Relaxed structures from a DFT study of B on Ga's site next to Ca on Ga's site in GaN (P63mc)

They can include metastable forms and reference structures, such as a clean host or a free molecule. Learned potentials proposed many of the starting structures, and made any amorphous part.

A periodic cell (BCaGa148N150, charge -1), relaxed in DD-r2SCAN (18.4% exact exchange):
300
Lattice="15.8551 0 0 -7.9275 13.7309 0 0 0 15.4707" pbc="T T T"
Ga 3.058 1.847 0.005
Ga 12.795 1.847 0.005
Ga 4.743 4.563 -0.001
Ga 7.927 4.561 -0.002
Ga 11.111 4.563 -0.001
Ga -3.174 7.34 0.002
Ga 3.173 7.34 0.002
Ga 6.336 7.304 0
Ga 9.517 7.304 0
Ga 7.927 10.028 0.005
Ga -4.762 10.069 0
Ga -1.59 10.08 -0.002
Ga 1.589 10.08 -0.002
Ga 4.761 10.069 0
Ga -6.362 12.769 0.014
Ga -3.186 12.823 0.004
Ga -0.001 12.822 -0.001
Ga 3.185 12.823 0.004
Ga 6.361 12.769 0.014
B -0.001 1.269 0.116
N -0.001 1.364 1.564
N 3.144 1.827 1.941
N 6.336 1.821 1.942
N 9.518 1.821 1.942
N 12.71 1.827 1.941
N 4.807 4.571 1.939
N 7.927 4.566 1.942
N 11.046 4.571 1.939
N -1.805 4.712 1.855
N 1.804 4.712 1.855
N -0.001 7.336 1.936
N 6.345 7.312 1.943
N 9.508 7.312 1.943
N -3.2 7.368 1.943
N 3.199 7.368 1.943
N 7.927 10.033 1.946
N -4.758 10.056 1.943
N -1.587 10.08 1.944
N 1.586 10.08 1.944
N 4.757 10.056 1.943
N -6.315 12.719 1.946
N 6.314 12.719 1.946
N -3.173 12.812 1.947
N -0.001 12.816 1.943
N 3.172 12.812 1.947
Ca -0.001 3.512 2.297
Ga 1.59 0.823 2.517
Ga 14.263 0.823 2.517
Ga 4.742 0.916 2.57
Ga 7.927 0.913 2.574
Ga 11.112 0.916 2.57
Ga 3.201 3.691 2.564
Ga 6.355 3.653 2.58
Ga 9.499 3.653 2.58
Ga 12.653 3.691 2.564
Ga -1.612 6.43 2.562
Ga 1.611 6.43 2.562
Ga 4.752 6.402 2.568
Ga 7.927 6.395 2.575
Ga 11.102 6.402 2.568
Ga 6.336 9.135 2.579
Ga 9.517 9.135 2.579
Ga -3.173 9.164 2.582
Ga -0.001 9.155 2.572
Ga 3.172 9.164 2.582
Ga -4.736 11.865 2.59
Ga -1.584 11.904 2.579
Ga 1.582 11.904 2.579
Ga 4.734 11.865 2.59
Ga 7.927 11.856 2.58
N 1.567 0.906 4.472
N 4.749 0.914 4.517
N 7.927 0.916 4.522
N 11.105 0.914 4.517
N 14.287 0.906 4.472
N 3.176 3.66 4.516
N 6.344 3.656 4.527
N 9.51 3.656 4.527
N 12.678 3.66 4.516
N -1.589 6.417 4.518
N 1.588 6.417 4.518
N 4.755 6.403 4.52
N 7.927 6.401 4.523
N 11.099 6.403 4.52
N 6.34 9.147 4.526
N 9.514 9.147 4.526
N -3.173 9.16 4.529
N -0.001 9.16 4.521
N 3.171 9.16 4.529
N -4.754 11.894 4.532
N -1.586 11.904 4.525
N 1.585 11.904 4.525
N 4.753 11.894 4.532
N 7.927 11.886 4.523
N -0.001 3.649 4.616
Ga 3.153 1.832 5.131
Ga 12.701 1.832 5.131
Ga -1.569 4.571 5.14
Ga 1.568 4.571 5.14
Ga -0.001 7.32 5.145
Ga -6.347 12.815 5.145
Ga 6.345 12.815 5.145
Ga -0.001 1.842 5.162
Ga 6.336 1.827 5.155
Ga 9.518 1.827 5.155
Ga 4.752 4.571 5.154
Ga 7.927 4.57 5.159
Ga 11.102 4.571 5.154
Ga -3.169 7.321 5.152
Ga 3.167 7.321 5.152
Ga 6.339 7.314 5.154
Ga 9.515 7.314 5.154
Ga -4.758 10.065 5.165
Ga -1.585 10.071 5.156
Ga 1.584 10.071 5.156
Ga 4.756 10.065 5.165
Ga 7.927 10.058 5.16
Ga -3.173 12.817 5.159
Ga -0.001 12.817 5.158
Ga 3.172 12.817 5.159
N -0.001 1.813 7.112
N 3.161 1.826 7.086
N 6.338 1.826 7.103
N 9.515 1.826 7.103
N 12.692 1.826 7.086
N -1.598 4.585 7.104
N 1.597 4.585 7.104
N 4.757 4.572 7.103
N 7.927 4.572 7.105
N 11.097 4.572 7.103
N -3.175 7.327 7.1
N -0.001 7.327 7.097
N 3.174 7.327 7.1
N 6.342 7.319 7.1
N 9.511 7.319 7.1
N -4.76 10.07 7.108
N -1.587 10.074 7.101
N 1.586 10.074 7.101
N 4.759 10.07 7.108
N 7.927 10.067 7.105
N -6.344 12.815 7.094
N -3.174 12.817 7.105
N -0.001 12.817 7.104
N 3.173 12.817 7.105
N 6.343 12.815 7.094
Ga 1.582 0.913 7.74
Ga 4.746 0.919 7.734
Ga 7.927 0.916 7.738
Ga 11.108 0.919 7.734
Ga 14.272 0.913 7.74
Ga -0.001 3.666 7.704
Ga 3.164 3.659 7.734
Ga 6.339 3.658 7.735
Ga 9.514 3.658 7.735
Ga 12.69 3.659 7.734
Ga -1.587 6.407 7.73
Ga 1.586 6.407 7.73
Ga 4.754 6.404 7.731
Ga 7.927 6.404 7.734
Ga 11.1 6.404 7.731
Ga 6.342 9.149 7.736
Ga 9.512 9.149 7.736
Ga -3.171 9.155 7.733
Ga -0.001 9.154 7.73
Ga 3.17 9.155 7.733
Ga -4.762 11.902 7.736
Ga -1.587 11.903 7.736
Ga 1.586 11.903 7.736
Ga 4.76 11.902 7.736
Ga 7.927 11.901 7.734
N 1.58 0.915 9.684
N 4.746 0.92 9.684
N 7.927 0.918 9.684
N 11.108 0.92 9.684
N 14.274 0.915 9.684
N -0.001 3.669 9.658
N 3.167 3.654 9.684
N 6.341 3.658 9.68
N 9.513 3.658 9.68
N 12.687 3.654 9.684
N -1.587 6.413 9.676
N 1.586 6.413 9.676
N 4.756 6.405 9.675
N 7.927 6.404 9.679
N 11.098 6.405 9.675
N -3.173 9.16 9.677
N -0.001 9.163 9.674
N 3.172 9.16 9.677
N 6.342 9.15 9.68
N 9.512 9.15 9.68
N -4.765 11.905 9.684
N -1.588 11.906 9.681
N 1.587 11.906 9.681
N 4.763 11.905 9.684
N 7.927 11.9 9.684
Ga 3.155 1.827 10.331
Ga 6.335 1.829 10.318
Ga 9.518 1.829 10.318
Ga 12.699 1.827 10.331
Ga -0.001 1.853 10.313
Ga -1.576 4.579 10.316
Ga 1.575 4.579 10.316
Ga 4.751 4.574 10.31
Ga 7.927 4.572 10.313
Ga 11.103 4.574 10.31
Ga -3.172 7.325 10.307
Ga -0.001 7.329 10.304
Ga 3.171 7.325 10.307
Ga 6.34 7.317 10.313
Ga 9.514 7.317 10.313
Ga -4.76 10.071 10.312
Ga -1.587 10.073 10.312
Ga 1.585 10.073 10.312
Ga 4.758 10.071 10.312
Ga 7.927 10.066 10.312
Ga -6.348 12.824 10.327
Ga -3.176 12.819 10.315
Ga -0.001 12.818 10.316
Ga 3.175 12.819 10.315
Ga 6.347 12.824 10.327
N -0.001 1.872 12.248
N -3.18 7.334 12.246
N -0.001 7.341 12.24
N 3.179 7.334 12.246
N 3.135 1.816 12.285
N 6.33 1.824 12.265
N 9.524 1.824 12.265
N 12.719 1.816 12.285
N -1.582 4.588 12.254
N 1.581 4.588 12.254
N 4.754 4.573 12.251
N 7.927 4.569 12.257
N 11.099 4.573 12.251
N 6.341 7.316 12.257
N 9.512 7.316 12.257
N -4.764 10.076 12.256
N -1.589 10.078 12.255
N 1.587 10.078 12.255
N 4.763 10.076 12.256
N 7.927 10.06 12.256
N -6.355 12.829 12.278
N -3.177 12.82 12.259
N -0.001 12.819 12.26
N 3.176 12.82 12.259
N 6.353 12.829 12.278
Ga 1.521 0.935 12.931
Ga 4.732 0.918 12.903
Ga 7.927 0.918 12.895
Ga 11.121 0.918 12.903
Ga 14.333 0.935 12.931
Ga 3.158 3.665 12.882
Ga 6.336 3.659 12.892
Ga 9.518 3.659 12.892
Ga 12.696 3.665 12.882
Ga -1.585 6.423 12.879
Ga 1.584 6.423 12.879
Ga 4.75 6.404 12.891
Ga 7.927 6.4 12.892
Ga 11.104 6.404 12.891
Ga 6.34 9.146 12.891
Ga 9.514 9.146 12.891
Ga -3.174 9.16 12.889
Ga -0.001 9.162 12.891
Ga 3.173 9.16 12.889
Ga -4.764 11.906 12.889
Ga -1.59 11.906 12.893
Ga 1.589 11.906 12.893
Ga 4.763 11.906 12.889
Ga 7.927 11.885 12.897
Ga -0.001 3.684 12.993
N 4.685 0.924 14.849
N 7.927 0.923 14.84
N 11.169 0.924 14.849
N 3.168 3.65 14.809
N 6.338 3.654 14.832
N 9.516 3.654 14.832
N 12.686 3.65 14.809
N 4.75 6.399 14.834
N 7.927 6.395 14.836
N 11.104 6.399 14.834
N -1.6 6.472 14.804
N 1.599 6.472 14.804
N 6.336 9.136 14.835
N 9.517 9.136 14.835
N -3.179 9.176 14.83
N -0.001 9.182 14.833
N 3.178 9.176 14.83
N 7.927 11.849 14.839
N -4.769 11.908 14.832
N -1.594 11.918 14.837
N 1.593 11.918 14.837
N 4.767 11.908 14.832
N 1.351 0.923 14.906
N 14.503 0.923 14.906
N -0.001 3.748 14.894
Ga -1.596 4.624 15.437
Ga 1.595 4.624 15.437
Ga 6.313 1.828 15.467
Ga 9.541 1.828 15.467
Ga -0.001 7.336 15.458

A periodic cell (BCaGa148N150, net moment 1 μB), relaxed in r2SCAN:
300
Lattice="15.919 0 0 -7.9595 13.7863 0 0 0 15.5531" pbc="T T T"
Ga 3.083 1.844 0.014
Ga 6.341 1.832 -0.001
Ga 9.575 1.832 -0.001
Ga 12.833 1.844 0.014
Ga 4.777 4.579 0.002
Ga 7.958 4.579 0
Ga 11.139 4.579 0.002
Ga -1.681 4.672 0
Ga 1.678 4.672 0.001
Ga 6.364 7.333 0.001
Ga 9.553 7.333 0.001
Ga -3.198 7.375 0.006
Ga 3.196 7.375 0.006
Ga -4.782 10.106 0.002
Ga -1.596 10.122 0.001
Ga 1.593 10.122 0.001
Ga 4.779 10.106 0.002
Ga 7.958 10.065 0.006
Ga -6.382 12.805 0.015
Ga 6.379 12.805 0.015
Ga -3.195 12.871 0.007
Ga -0.001 12.872 0.001
Ga 3.192 12.871 0.007
B -0.001 1.2 0.129
N -0.001 1.396 1.56
N 4.822 4.588 1.949
N 11.094 4.588 1.949
N -1.795 4.716 1.881
N 1.792 4.716 1.881
N -0.001 7.361 1.948
N 3.159 1.835 1.954
N 6.361 1.828 1.951
N 9.555 1.828 1.951
N 12.758 1.835 1.954
N 7.958 4.585 1.951
N 6.37 7.341 1.952
N 9.547 7.341 1.952
N -3.21 7.392 1.952
N 3.207 7.392 1.952
N -4.779 10.097 1.951
N -1.594 10.118 1.954
N 1.592 10.118 1.954
N 4.776 10.097 1.951
N 7.958 10.075 1.955
N -6.345 12.778 1.953
N 6.342 12.778 1.954
N -3.187 12.863 1.956
N -0.001 12.867 1.953
N 3.184 12.863 1.956
Ca -0.001 3.522 2.415
Ga 1.602 0.83 2.536
Ga 14.314 0.83 2.536
Ga 4.766 0.917 2.589
Ga 7.958 0.915 2.591
Ga 11.15 0.917 2.589
Ga 3.219 3.701 2.591
Ga 6.381 3.667 2.597
Ga 9.535 3.667 2.597
Ga 12.697 3.701 2.591
Ga 4.773 6.428 2.587
Ga 7.958 6.421 2.592
Ga 11.143 6.428 2.587
Ga -1.618 6.458 2.588
Ga 1.616 6.458 2.588
Ga -3.187 9.201 2.598
Ga -0.001 9.194 2.591
Ga 3.184 9.201 2.598
Ga 6.362 9.172 2.596
Ga 9.554 9.172 2.596
Ga -4.755 11.914 2.606
Ga 4.753 11.914 2.606
Ga 7.958 11.903 2.598
Ga -1.59 11.951 2.596
Ga 1.587 11.951 2.596
N 1.57 0.915 4.496
N 4.767 0.918 4.542
N 7.958 0.919 4.545
N 11.149 0.918 4.542
N 14.347 0.915 4.496
N 3.186 3.676 4.545
N 6.369 3.67 4.55
N 9.548 3.67 4.55
N 12.73 3.676 4.545
N -1.596 6.441 4.546
N 1.593 6.441 4.546
N 4.773 6.429 4.544
N 7.958 6.427 4.546
N 11.143 6.429 4.544
N -0.001 9.196 4.545
N 6.365 9.185 4.549
N 9.552 9.185 4.549
N 7.958 11.935 4.546
N -1.594 11.952 4.548
N 1.591 11.952 4.548
N -3.186 9.196 4.551
N 3.184 9.196 4.551
N -4.775 11.944 4.554
N 4.773 11.944 4.554
N -0.001 3.669 4.687
Ga -0.001 1.845 5.211
Ga 3.167 1.839 5.164
Ga 6.362 1.835 5.186
Ga 9.554 1.835 5.186
Ga 12.749 1.839 5.164
Ga -1.583 4.594 5.191
Ga 1.581 4.594 5.191
Ga 4.774 4.591 5.186
Ga 7.958 4.59 5.189
Ga 11.143 4.591 5.186
Ga 6.365 7.344 5.183
Ga 9.551 7.344 5.183
Ga -3.185 7.353 5.183
Ga -0.001 7.352 5.179
Ga 3.182 7.353 5.183
Ga -4.778 10.106 5.193
Ga -1.593 10.112 5.185
Ga 1.59 10.112 5.186
Ga 4.776 10.106 5.193
Ga 7.958 10.099 5.189
Ga -6.373 12.867 5.175
Ga -3.186 12.868 5.189
Ga -0.001 12.869 5.187
Ga 3.183 12.868 5.189
Ga 6.37 12.867 5.175
N 3.174 1.834 7.126
N 6.363 1.834 7.14
N 9.553 1.834 7.14
N 12.743 1.834 7.126
N 4.777 4.592 7.141
N 7.958 4.591 7.141
N 11.14 4.592 7.141
N 6.367 7.35 7.137
N 9.549 7.35 7.137
N -3.19 7.358 7.138
N -0.001 7.357 7.137
N 3.187 7.358 7.138
N -4.781 10.111 7.144
N -1.594 10.114 7.139
N 1.592 10.114 7.139
N 4.778 10.111 7.144
N 7.958 10.108 7.142
N -6.37 12.868 7.131
N -3.188 12.869 7.143
N -0.001 12.869 7.14
N 3.185 12.869 7.143
N 6.368 12.868 7.131
N -0.001 1.819 7.163
N -1.609 4.606 7.157
N 1.607 4.606 7.157
Ga -0.001 3.682 7.748
Ga 1.591 0.914 7.785
Ga 4.766 0.922 7.777
Ga 7.958 0.919 7.78
Ga 11.15 0.922 7.777
Ga 14.325 0.914 7.785
Ga 3.183 3.672 7.778
Ga 6.366 3.673 7.778
Ga 9.55 3.673 7.778
Ga 12.734 3.672 7.778
Ga -1.596 6.44 7.775
Ga 1.594 6.44 7.775
Ga 4.774 6.431 7.774
Ga 7.958 6.43 7.776
Ga 11.142 6.431 7.774
Ga -3.186 9.194 7.775
Ga -0.001 9.194 7.772
Ga 3.183 9.194 7.775
Ga 6.367 9.186 7.778
Ga 9.55 9.186 7.778
Ga -4.781 11.95 7.778
Ga 4.778 11.95 7.778
Ga 7.958 11.949 7.776
Ga -1.594 11.951 7.778
Ga 1.591 11.951 7.778
N 1.587 0.918 9.739
N 4.765 0.923 9.736
N 7.958 0.922 9.735
N 11.151 0.923 9.736
N 14.329 0.918 9.739
N -0.001 3.686 9.716
N 3.184 3.667 9.737
N 6.366 3.672 9.732
N 9.55 3.672 9.732
N 12.733 3.667 9.737
N -1.596 6.445 9.728
N 1.593 6.445 9.728
N 4.775 6.431 9.727
N 7.958 6.43 9.73
N 11.141 6.431 9.727
N -3.187 9.198 9.728
N -0.001 9.202 9.725
N 3.185 9.198 9.728
N 6.367 9.187 9.731
N 9.55 9.187 9.731
N 7.958 11.948 9.735
N -4.784 11.953 9.735
N -1.595 11.954 9.731
N 1.593 11.954 9.731
N 4.782 11.953 9.735
Ga 3.171 1.833 10.387
Ga 6.362 1.836 10.372
Ga 9.555 1.836 10.372
Ga 12.746 1.833 10.387
Ga -0.001 1.855 10.354
Ga -1.594 4.604 10.351
Ga 1.591 4.603 10.351
Ga 4.774 4.593 10.365
Ga 7.958 4.591 10.368
Ga 11.142 4.593 10.365
Ga 6.366 7.348 10.368
Ga 9.55 7.348 10.368
Ga -3.19 7.359 10.362
Ga -0.001 7.364 10.358
Ga 3.187 7.359 10.362
Ga -4.781 10.112 10.366
Ga -1.594 10.115 10.366
Ga 1.592 10.115 10.366
Ga 4.778 10.112 10.366
Ga 7.958 10.105 10.366
Ga -6.374 12.872 10.381
Ga -3.188 12.87 10.369
Ga -0.001 12.87 10.37
Ga 3.186 12.87 10.369
Ga 6.371 12.872 10.381
N 6.355 1.831 12.329
N 9.562 1.831 12.329
N -0.001 1.879 12.313
N -1.6 4.614 12.306
N 1.597 4.614 12.306
N 4.773 4.591 12.317
N 7.958 4.587 12.321
N 11.143 4.591 12.317
N 6.367 7.345 12.321
N 9.55 7.345 12.321
N -3.196 7.365 12.312
N -0.001 7.37 12.307
N 3.193 7.365 12.312
N -4.785 10.116 12.32
N -1.596 10.118 12.32
N 1.593 10.118 12.32
N 4.782 10.116 12.32
N 7.958 10.1 12.32
N -6.382 12.881 12.343
N -3.191 12.871 12.323
N -0.001 12.869 12.324
N 3.188 12.871 12.323
N 6.379 12.881 12.343
N 3.146 1.823 12.353
N 12.77 1.823 12.353
Ga -0.001 3.71 12.937
Ga 3.178 3.677 12.946
Ga 12.738 3.677 12.946
Ga -1.596 6.457 12.937
Ga 1.593 6.457 12.937
Ga 1.532 0.931 12.997
Ga 4.755 0.919 12.971
Ga 7.958 0.92 12.963
Ga 11.162 0.919 12.971
Ga 14.385 0.931 12.996
Ga 6.364 3.672 12.959
Ga 9.553 3.672 12.959
Ga 4.772 6.43 12.959
Ga 7.958 6.425 12.96
Ga 11.145 6.43 12.959
Ga -3.189 9.2 12.955
Ga -0.001 9.203 12.958
Ga 3.186 9.2 12.955
Ga 6.365 9.182 12.959
Ga 9.551 9.182 12.959
Ga 7.958 11.929 12.964
Ga -4.782 11.953 12.955
Ga -1.596 11.955 12.96
Ga 1.593 11.955 12.96
Ga 4.779 11.953 12.955
N 4.704 0.925 14.926
N 7.958 0.924 14.918
N 11.212 0.925 14.926
N 3.183 3.658 14.889
N 6.365 3.665 14.908
N 9.551 3.665 14.908
N 12.734 3.658 14.889
N -0.001 3.952 14.873
N 4.767 6.421 14.913
N 7.958 6.419 14.913
N 11.149 6.421 14.913
N -1.601 6.491 14.88
N 1.598 6.491 14.88
N -3.189 9.209 14.907
N -0.001 9.214 14.911
N 3.186 9.209 14.907
N 6.361 9.172 14.912
N 9.556 9.172 14.912
N 7.958 11.898 14.917
N -4.785 11.954 14.908
N -1.6 11.963 14.914
N 1.598 11.963 14.914
N 4.782 11.954 14.908
N 1.346 0.934 14.984
N 14.57 0.934 14.984
Ga -0.001 7.374 15.55

A periodic cell (BCaGa148N150, charge -1), relaxed in r2SCAN:
300
Lattice="15.919 0 0 -7.9595 13.7863 0 0 0 15.5531" pbc="T T T"
Ga 3.07 1.854 0.006
Ga 12.846 1.854 0.006
Ga 4.761 4.581 0
Ga 7.958 4.58 -0.001
Ga 11.155 4.581 0
Ga 6.361 7.334 0.001
Ga 9.555 7.334 0.001
Ga -3.187 7.369 0.003
Ga 3.185 7.369 0.003
Ga -4.782 10.11 0.001
Ga -1.597 10.121 -0.001
Ga 1.594 10.121 -0.001
Ga 4.779 10.11 0.001
Ga 7.958 10.069 0.005
Ga -6.389 12.822 0.014
Ga 6.386 12.822 0.014
Ga -3.199 12.875 0.005
Ga -0.001 12.874 0
Ga 3.197 12.875 0.005
B -0.001 1.281 0.116
N -0.001 1.372 1.569
N 4.825 4.589 1.949
N 11.092 4.589 1.949
N -1.809 4.728 1.865
N 1.806 4.728 1.865
N -0.001 7.364 1.945
N 3.156 1.835 1.95
N 6.361 1.828 1.951
N 9.555 1.828 1.951
N 12.76 1.835 1.95
N 7.958 4.585 1.951
N 6.37 7.341 1.953
N 9.546 7.341 1.953
N -3.213 7.397 1.952
N 3.21 7.397 1.952
N -4.778 10.096 1.952
N -1.594 10.12 1.954
N 1.592 10.12 1.954
N 4.776 10.096 1.952
N 7.958 10.074 1.956
N -6.341 12.771 1.956
N 6.339 12.771 1.956
N -3.186 12.864 1.957
N -0.001 12.868 1.953
N 3.184 12.864 1.957
Ca -0.001 3.523 2.316
Ga 1.595 0.828 2.53
Ga 14.321 0.828 2.53
Ga 4.761 0.92 2.585
Ga 7.958 0.917 2.588
Ga 11.156 0.92 2.585
Ga 3.211 3.706 2.578
Ga 6.379 3.668 2.594
Ga 9.537 3.668 2.594
Ga 12.705 3.706 2.578
Ga 4.77 6.428 2.583
Ga 7.958 6.422 2.59
Ga 11.146 6.428 2.583
Ga -1.618 6.454 2.577
Ga 1.616 6.454 2.577
Ga -3.187 9.201 2.596
Ga -0.001 9.192 2.587
Ga 3.184 9.201 2.596
Ga 6.361 9.172 2.594
Ga 9.555 9.172 2.594
Ga -4.756 11.913 2.604
Ga 4.753 11.913 2.604
Ga 7.958 11.905 2.594
Ga -1.591 11.952 2.594
Ga 1.588 11.952 2.594
N 1.572 0.911 4.494
N 4.768 0.917 4.54
N 7.958 0.919 4.545
N 11.149 0.917 4.54
N 14.344 0.911 4.494
N 3.187 3.675 4.538
N 6.369 3.671 4.55
N 9.548 3.671 4.55
N 12.729 3.675 4.538
N -1.596 6.442 4.541
N 1.593 6.442 4.541
N 4.773 6.429 4.543
N 7.958 6.427 4.546
N 11.143 6.429 4.543
N -0.001 9.197 4.544
N 6.364 9.184 4.549
N 9.552 9.184 4.549
N 7.958 11.934 4.546
N -1.593 11.952 4.548
N 1.591 11.952 4.548
N -0.001 3.664 4.637
N -3.186 9.196 4.552
N 3.183 9.196 4.552
N -4.774 11.942 4.555
N 4.771 11.942 4.555
Ga 3.165 1.839 5.159
Ga 6.361 1.835 5.183
Ga 9.555 1.835 5.183
Ga 12.752 1.839 5.159
Ga -0.001 1.85 5.19
Ga -1.576 4.589 5.169
Ga 1.573 4.589 5.169
Ga 4.77 4.59 5.183
Ga 7.958 4.589 5.187
Ga 11.147 4.59 5.183
Ga -3.182 7.35 5.18
Ga -0.001 7.35 5.174
Ga 3.179 7.35 5.18
Ga 6.364 7.344 5.182
Ga 9.553 7.344 5.182
Ga -4.777 10.105 5.193
Ga -1.592 10.111 5.184
Ga 1.59 10.111 5.184
Ga 4.775 10.105 5.193
Ga 7.958 10.099 5.188
Ga -6.373 12.867 5.173
Ga -3.187 12.869 5.187
Ga -0.001 12.869 5.186
Ga 3.184 12.869 5.187
Ga 6.37 12.867 5.173
N -0.001 1.821 7.149
N 3.173 1.834 7.123
N 6.363 1.834 7.139
N 9.553 1.834 7.139
N 12.743 1.834 7.123
N -1.605 4.603 7.142
N 1.603 4.603 7.142
N 4.775 4.591 7.139
N 7.958 4.591 7.141
N 11.142 4.591 7.139
N 6.367 7.349 7.137
N 9.549 7.349 7.137
N -3.188 7.357 7.137
N -0.001 7.356 7.134
N 3.186 7.357 7.137
N -4.78 10.111 7.145
N -1.594 10.114 7.138
N 1.591 10.114 7.138
N 4.777 10.111 7.145
N 7.958 10.107 7.142
N -6.37 12.867 7.13
N -3.188 12.869 7.142
N -0.001 12.869 7.14
N 3.185 12.869 7.142
N 6.368 12.867 7.13
Ga -0.001 3.681 7.747
Ga 1.588 0.917 7.782
Ga 4.764 0.923 7.776
Ga 7.958 0.92 7.779
Ga 11.152 0.923 7.776
Ga 14.329 0.917 7.782
Ga 3.176 3.674 7.776
Ga 6.364 3.673 7.777
Ga 9.552 3.673 7.777
Ga 12.74 3.674 7.776
Ga -1.594 6.433 7.773
Ga 1.591 6.433 7.773
Ga 4.772 6.43 7.773
Ga 7.958 6.43 7.776
Ga 11.144 6.43 7.773
Ga -3.185 9.191 7.775
Ga -0.001 9.191 7.772
Ga 3.182 9.191 7.775
Ga 6.366 9.186 7.778
Ga 9.55 9.186 7.778
Ga 7.958 11.949 7.776
Ga -4.782 11.95 7.778
Ga -1.595 11.951 7.778
Ga 1.592 11.951 7.778
Ga 4.779 11.95 7.778
N 1.585 0.919 9.734
N 4.764 0.924 9.734
N 7.958 0.922 9.735
N 11.152 0.924 9.734
N 14.331 0.919 9.734
N -0.001 3.684 9.709
N 3.179 3.669 9.735
N 6.365 3.673 9.731
N 9.551 3.673 9.731
N 12.738 3.669 9.735
N -1.594 6.439 9.727
N 1.592 6.439 9.727
N 4.774 6.431 9.726
N 7.958 6.43 9.73
N 11.142 6.431 9.726
N -3.187 9.197 9.728
N -0.001 9.2 9.724
N 3.184 9.197 9.728
N 6.367 9.187 9.731
N 9.55 9.187 9.731
N 7.958 11.948 9.735
N -4.784 11.953 9.735
N -1.595 11.954 9.731
N 1.593 11.954 9.731
N 4.782 11.953 9.735
Ga 3.167 1.835 10.387
Ga 6.36 1.837 10.373
Ga 9.556 1.837 10.373
Ga 12.749 1.835 10.387
Ga -0.001 1.86 10.369
Ga -1.584 4.597 10.372
Ga 1.581 4.597 10.372
Ga 4.769 4.592 10.366
Ga 7.958 4.591 10.369
Ga 11.147 4.592 10.366
Ga 6.365 7.347 10.369
Ga 9.551 7.347 10.369
Ga -3.186 7.355 10.364
Ga -0.001 7.359 10.361
Ga 3.183 7.355 10.364
Ga -4.779 10.112 10.368
Ga -1.594 10.114 10.368
Ga 1.591 10.114 10.368
Ga 4.777 10.112 10.368
Ga 7.958 10.107 10.368
Ga -6.375 12.876 10.383
Ga -3.189 12.871 10.37
Ga -0.001 12.87 10.371
Ga 3.187 12.871 10.37
Ga 6.372 12.876 10.383
N 3.147 1.824 12.35
N 6.355 1.831 12.329
N 9.562 1.831 12.329
N 12.769 1.824 12.35
N -0.001 1.88 12.312
N -1.589 4.606 12.319
N 1.586 4.606 12.319
N 4.773 4.592 12.315
N 7.958 4.587 12.321
N 11.144 4.592 12.315
N 6.366 7.346 12.321
N 9.55 7.346 12.321
N -3.194 7.364 12.311
N -0.001 7.37 12.305
N 3.191 7.364 12.311
N -4.784 10.116 12.32
N -1.596 10.119 12.32
N 1.593 10.119 12.32
N 4.781 10.116 12.32
N 7.958 10.101 12.32
N -6.381 12.882 12.342
N -3.191 12.871 12.323
N -0.001 12.87 12.324
N 3.188 12.871 12.323
N 6.378 12.882 12.342
Ga -1.593 6.449 12.949
Ga 1.59 6.449 12.949
Ga 1.526 0.939 13.002
Ga 4.751 0.922 12.973
Ga 7.958 0.922 12.965
Ga 11.166 0.922 12.973
Ga 14.391 0.939 13.002
Ga 3.17 3.679 12.952
Ga 6.361 3.674 12.961
Ga 9.556 3.674 12.961
Ga 12.746 3.679 12.952
Ga 4.768 6.429 12.961
Ga 7.958 6.426 12.961
Ga 11.148 6.43 12.961
Ga -3.188 9.197 12.959
Ga -0.001 9.199 12.96
Ga 3.185 9.197 12.959
Ga 6.365 9.183 12.96
Ga 9.552 9.183 12.96
Ga 7.958 11.933 12.967
Ga -4.784 11.955 12.958
Ga -1.597 11.955 12.962
Ga 1.594 11.955 12.962
Ga 4.782 11.955 12.958
Ga -0.001 3.699 13.063
N 4.703 0.928 14.927
N 7.958 0.927 14.918
N 11.213 0.928 14.927
N 3.179 3.665 14.888
N 6.362 3.669 14.91
N 9.554 3.669 14.91
N 12.737 3.665 14.888
N 4.768 6.425 14.912
N 7.958 6.421 14.914
N 11.148 6.425 14.912
N -1.606 6.496 14.883
N 1.604 6.496 14.883
N -3.193 9.213 14.908
N -0.001 9.219 14.911
N 3.19 9.213 14.908
N 6.361 9.173 14.913
N 9.555 9.173 14.913
N 7.958 11.897 14.917
N -4.789 11.957 14.91
N -1.601 11.966 14.915
N 1.599 11.966 14.915
N 4.786 11.957 14.91
N 1.353 0.93 14.985
N 14.563 0.93 14.985
N -0.001 3.755 14.973
Ga -1.601 4.641 15.521
Ga 1.599 4.641 15.521
Ga -0.001 7.366 15.541
Ga 6.338 1.836 15.55
Ga 9.579 1.836 15.55
